First-principles data

When Ti3Ta2Ga2C4 (R-3m) (compare: mixture) is calculated with LDA against the same mixture, the LDA energy relative to the mixture of competing phases is 22 meV/atom.